DFT results

Task: estimate the r2SCAN on r2SCAN+rVV10 geometries result for a vacancy of O at the 180° domain wall on (010) in polar orthorhombic (Pca21) Hf0.5Zr0.5O2 (with the tetragonal pattern reversed and the polar layers in register, which is locally Pbca, cations ordered in planes that alternate along c, charge +1, defect at (0.25, 0.75, 0.25) of the non-polar parent's cell, 3-fold O site, one defect per 53 Å² of wall, wall moving with oxygen crossing the cation plane) (remark: not checked against measurements; uncorrected for its images' field, which can attract the wall).
Answer: easier-direction activation barrier for a domain-wall step across the defect 0.774 eV, Eb (wall step through the defect, harder direction) 0.884 eV, largest overall uphill energy for the domain wall to get past the defect, easier of the two directions 0.926 eV and highest overall energy barrier for domain-wall motion past the defect in the harder direction 0.926 eV